DFT results

| compound | space group | system | theory | DOS near E<sub>F</sub> (about ±0.2 eV) [states/eV per atom] |
|---|---|---|---|---|
| Ti<sub>3</sub>MoGa<sub>2</sub> | No. 65 | (100) surface plane, 4.3-Å-thick slab | DFT (r2SCAN) | 1.136 |